First-principles data

With RPBE//rev-vdW-DF2, we obtain for the reaction O2* → 2 O* on Ru(10-15) precovered with 0.6 cymene per nm² (1.69 nm² cell, cymene: p-cymene) (remark: the search may have missed a lower arrangement of the layer; any barrier to entering the layer is left out) an energy of the activated complex relative to the reactant in the gas phase of -2.07 eV.
Calculations on the reaction MoOCl3* → MoOCl2* + Cl* on Mo(110) precovered with 10.7 CO per nm² (1.12 nm² cell) with rev-vdW-DF2 (remark: this method missed its lab check on clean surfaces' barriers; the saddle has no imaginary mode on a rigid slab; the top lies below the separated reactants or products) yield an energy of the activated complex relative to the reactant in the gas phase of -1.13 eV and a ΔΔE_TS (covered − clean, each vs. gas phase) of 4.03 eV.